Task: estimate the r²SCAN result for crystalline InAlP2 (P-4m2) with 3.4×10²⁰ cm⁻³ of Ge impurities at 3.12% Al-site occupancy (atomically ordered alloy, neutral dopants on a regular lattice, r2SCAN cell of the dopant-free crystal, SOC off) (remark: not checked against measurements).
Answer: magnetic moment per impurity atom 0.91 μB, atom-resolved magnetic moment M(Ge) 0.15 μB and moment carried by the atoms neighbouring germanium 0.28 μB

Q: What does TASK on r2SCAN geometries give for MgZnO2:Mo (space group Pmc2₁) with Mo substituting 6.25% of Mg, [Mo_Mg] = 1.3×10²¹ cm⁻³ (ordered alloy, periodic array of neutral dopants, at the undoped r2SCAN lattice, site symmetry 1, no spin-orbit coupling) (remark: not checked against measurements; another form is close in energy, and other methods may prefer it; its carriers are neither clearly free nor bound)?
A: The magnetic moment per impurity atom is 3.71 μB, the atom-resolved magnetic moment M(Mo) is 2.78 μB and the moment carried by the atoms neighbouring molybdenum is 0.13 μB.

Task: estimate the r²SCAN result for the 4H polytype of SiC (P6₃mc) in which manganese occupies 1.56% of the silicon sites (7.6×10²⁰ dopants per cm³) (ordered array of neutral impurities on quasi-cubic (k) sites, 4 nearest-neighbor C, pure host's r2SCAN lattice, local symmetry 3m, spin-orbit coupling neglected) (remark: not checked against measurements; another form is close in energy, and other methods may prefer it).
Answer: magnetic moment per impurity atom 3 μB, atom-resolved magnetic moment M(Mn) 2.97 μB and moment carried by the atoms neighbouring manganese -0.23 μB

Q: What does r2SCAN on r2SCAN+rVV10 geometries give for WSe2 (2H polytype, P63/mmc) containing 6.7×10²⁰ Sn atoms per cm³ on 4.17% of its W lattice sites (layered bulk, periodic neutral impurities, cell held at the host r2SCAN+rVV10 lattice, point group -6m2 at the dopant, SOC neglected) (remark: not checked against measurements; another form is close in energy, and other methods may prefer it)?
A: The magnetic moment per impurity atom is 2 μB, the atom-resolved magnetic moment M(Sn) is 0.01 μB and the moment carried by the atoms neighbouring tin is 0.06 μB.

Q: What does HSE06 on r2SCAN geometries give for InAlP2 (P-4m2) containing 1.4×10²¹ Si atoms/cm³ in place of 12.5% of the Al atoms (atomically ordered alloy, neutral dopants on a regular lattice, r2SCAN cell of the dopant-free crystal, SOC off) (remark: not checked against measurements; unreliable, as the coarse k-mesh may polarize the carriers falsely)?
A: The magnetic moment per impurity atom is 0.69 μB, the atom-resolved magnetic moment M(Si) is 0.04 μB and the moment carried by the atoms neighbouring silicon is 0.04 μB.

Q: What does LAK on r2SCAN geometries give for crystalline Si3Ge (P-4m2) with 7.5×10²⁰ cm⁻³ of Mn impurities at 2.08% Si-site occupancy (chemically ordered alloy, neutral supercell dopants, site coordinated by 2 Si + 2 Ge, host r2SCAN lattice constants, mm2 site symmetry, SOC neglected) (remark: not checked against measurements; another form is close in energy, and other methods may prefer it; its carriers are neither clearly free nor bound)?
A: The magnetic moment per impurity atom is 3 μB, the atom-resolved magnetic moment M(Mn) is 3.66 μB and the moment carried by the atoms neighbouring manganese is -0.45 μB.

Task: estimate the r2SCAN on r2SCAN+rVV10 geometries result for HfS2 in space group P-3m1 doped to 3.1×10²⁰ cm⁻³ with Nb on the Hf sublattice (2.08% of sites) (bulk layered crystal, periodic array of neutral dopants, at the undoped r2SCAN+rVV10 lattice, site symmetry 2/m, no spin-orbit coupling) (remark: not checked against measurements; another form is close in energy, and other methods may prefer it).
Answer: magnetic moment per impurity atom 1 μB, atom-resolved magnetic moment M(Nb) 0.61 μB and moment carried by the atoms neighbouring niobium 0.03 μB

Q: What does r²SCAN give for cubic BN (F-43m) containing 5.3×10²¹ cm⁻³ substitutional Zn on B sites (6.25% site fraction) (regular array of uncharged dopant atoms, r2SCAN-optimized cell of the undoped host, site point group -43m) (remark: not checked against measurements; the moment in the relaxation may come from a coarse k-mesh)?
A: The magnetic moment per impurity atom is 0.92 μB.

Q: What does r²SCAN give for bulk ZnTe (F-43m) in which In substitutes for 6.25% of the Zn (N_In = 1.1×10²¹ cm⁻³) (without spin-orbit coupling, r2SCAN+rVV10 cell size and shape kept as before doping, periodically spaced neutral dopants) (remark: not checked against measurements; its carriers are neither clearly free nor bound)?
A: The magnetic moment per impurity atom is 0.89 μB, the atom-resolved magnetic moment M(In) is 0.24 μB and the moment carried by the atoms neighbouring indium is 0.38 μB.

Task: estimate the LAK on r2SCAN geometries result for bulk AlAs (F-43m) in which 3.12% of the aluminum sites are occupied by carbon (impurity density 6.8×10²⁰ cm⁻³) (non-SOC calculation, ordered array of neutral impurities, host at its undoped r2SCAN lattice constants) (remark: not checked against measurements).
Answer: magnetic moment per impurity atom 0.93 μB, atom-resolved magnetic moment M(C) 0.12 μB and moment carried by the atoms neighbouring carbon 0.19 μB

Task: estimate the TASK on r2SCAN geometries result for GaAs (F-43m) with Hf on 6.25% of the Ga sites (1.4×10²¹ cm⁻³) (periodic array of neutral dopants, at the undoped r2SCAN lattice, no spin-orbit coupling) (remark: not checked against measurements).
Answer: magnetic moment per impurity atom 1 μB, atom-resolved magnetic moment M(Hf) 0.57 μB and moment carried by the atoms neighbouring hafnium -0.10 μB

Task: estimate the HSE06 on r2SCAN+rVV10 geometries result for MoSe2 (2H polytype, P63/mmc) containing 6.7×10²⁰ I atoms per cm³ on 2.08% of its Se lattice sites (neutral dopants periodically arranged in the layered bulk, cell fixed to the undoped r2SCAN+rVV10 one, spin-orbit interaction omitted) (remark: not checked against measurements; unreliable, as the coarse k-mesh may polarize the carriers falsely; its carriers are neither clearly free nor bound).
Answer: magnetic moment per impurity atom 1 μB, atom-resolved magnetic moment M(I) 0.03 μB and moment carried by the atoms neighbouring iodine 0.96 μB